First-principles data

| crystal | space group | case | functional | remark | result | experimental value |
|---|---|---|---|---|---|---|
| cryolite-type AlNa$_{3}$H$_{6}$ | - | - | r²SCAN+rVV10 | - | ρ$_{calc}$ 1.55 g/cm^3; E$_{hull}$ (compound itself excluded from the hull) -13 meV/atom; cohesive energy 2.40 eV/atom | density = 1.45 g/cm³ |
| trigonal In$_{7}$Sr$_{2}$ | P-3m1 | (11-21)-oriented surface | DFT-r2SCAN | - | surface energy 0.55 J m-2 | - |
| tetragonal Al$_{2}$GaTa | I4/mmm | (112)-oriented surface | DFT-r2SCAN | - | surface energy 1.67 J m-2 | - |
| monoclinic Sr$_{2}$MnP$_{3}$O$_{11}$ | P2$_{1}$/c | - | r²SCAN+U | - | bulk modulus B 68 GPa | - |
| LaPS | Pnma | - | DFT-HSE06 | - | computed E$_{g}$ 0.74 eV | - |
| TiAs12O20 | I23 | (301) surface | DFT-r2SCAN | perhaps lowered by a distortion | surface energy 0.03 J m-2 | - |
| Co9Ge4B2 | I-42m | - | DFT-r2SCAN | - | ρ$_{calc}$ 8.73 g/cm^3; E$_{hull}$ (compound itself excluded from the hull) 25 meV/atom; cohesive energy 4.80 eV/atom; N(E$_{F}$) 0.40 per eV per atom | - |
| sigma-phase AlTa$_{2}$ | - | - | DFT-r2SCAN | - | modulus of rigidity 107 GPa; E-modulus 270 GPa | - |
| cubic Ni$_{7}$Tc | Fm-3m | (100)-oriented surface | DFT-r2SCAN | - | surface energy 2.50 J m-2 | - |
| cubic Co$_{2}$Re | Fd-3m | - | DFT-r2SCAN | - | ρ$_{calc}$ 14.20 g/cm^3; E$_{hull}$ (compound itself excluded from the hull) 75 meV/atom; cohesive energy 5.59 eV/atom; N(E$_{F}$) 0.71 per eV per atom | - |
| ThB2C | R-3m | - | the RPA on the volume (on r²SCAN's orbitals) | - | RPA atomic volume 12.28 Å³ per atom | - |
| Y2NiSn6 | Amm2 | - | DFT-r2SCAN | - | formation enthalpy -0.47 eV/atom | - |